The (001) face of cubic CrSbSe (No. 198) (6.3 Å film) was studied in r2SCAN, where its ⟨d_NN⟩ equals 2.536 Å, its slab thickness between the outermost nuclei equals 4.203 Å and its shortest nearest-neighbor distance equals 2.462 Å.
The (010) face of monoclinic Ru2CoNiGe4 (No. 8) (9.3 Å film) was studied in HSEsol, where its N(E) within ~0.2 eV of E_F equals 0.293 states/eV per atom.
Within PBEsol, cubic ZrCoNiZn (No. 216) is found to have a mean atomic volume of 13 Å^3/atom.
The (10-10) face of hexagonal La3Pt2In3 (No. 189) (6.7 Å film) was studied in PBEsol, where its vacuum work function equals 2.9 eV.
Within HSE06, orthorhombic BaNiO2 (No. 63) is found to have a theoretical band gap of 2.7 eV.
The (11-20) surface of MgPt2Zn2Ga2 (R-3m) (6.5 Å film) was studied in r²SCAN+D3(BJ)-ATM, where its vacuum work function equals 4.4 eV.
Within r2SCAN, the (11-20) face of rhombohedral Hf2GaC (No. 166) (6.5 Å film) (remark: doubtful) is found to have a N(E) within ~0.2 eV of E_F of 0.627 states/eV per atom.
A neutral Ge-on-Sn antisite (site 2 of 3) in SnGeSe2 (P3m1) (36-atom cell, from the pure elements) was studied in r2SCAN, where its ΔE_f equals 0.4 eV.
Within PBEsol, a neutral Rb vacancy (V(Rb)) in monoclinic Rb2Zn3O4 (No. 15) (36-atom cell, from the pure elements) is found to have a ΔE_f of 2.7 eV.
orthorhombic Zr3Pt4Si4 (No. 71) was studied in LDA (remark: doubtful: it includes the strain energy of another functional's geometry), where its E_f equals -1.1 eV per atom.
monoclinic ordered Mg0.2Cd0.6Hg0.2O (No. 8) was studied in PBEsol, where its mean atomic volume equals 13 Å^3/atom.
The (010) face of monoclinic CuGe2As3 (No. 9) (11.9 Å film) was studied in vdW-DF2 (remark: doubtful: it includes the strain energy of another functional's geometry), where its surface energy γ equals 0.6 J/m^2.
Within HSE06, monoclinic ordered AgInTe0.5Se1.5 (No. 5) is found to have an excess enthalpy over a mechanical mixture of I-42d AgInTe2 and I-42d AgInSe2 of 6.964 meV/atom.
Within r²SCAN+rVV10, a Si atom occupying a B lattice site (Si(B)) (next to 4 As) in rhombohedral B4PAs2Sb (No. 160) (1 in 16) is found to have a theoretical widest DOS gap near the Fermi level E_F of 0.524 eV and a theoretical occupied-unoccupied gap of 0.000 eV.
Rh8Pd (I4/mmm) was studied in HSE06 (remark: doubtful: it includes the strain energy of another functional's geometry), where its E_f equals 0.0 eV per atom.
monoclinic Pd6NiCu (No. 12) was studied in PBEsol, where its N(E) within ~0.4 eV of E_F equals 1.437 states/eV per atom, its spin polarization around the Fermi energy equals -27.63 % and its largest on-site spin moment equals 0.886 μ_B.